- MgHfAuZn (space group F-43m, No. 216): MS2 electronic DOS in a window of about ±0.2 eV centered on the Fermi energy 0.360 states/eV per atom, average Fermi velocity 6.807 10⁵ m/s
- VSnSSe3 (space group Cm, No. 8), on the lattice of ZrSnSSe3: r²SCAN+SOC electronic DOS in a window of about ±0.2 eV centered on the Fermi energy 0.335 states/eV per atom, maximum atom-resolved spin moment 1.516 μB, largest orbital moment magnitude on any atom 0.039 μB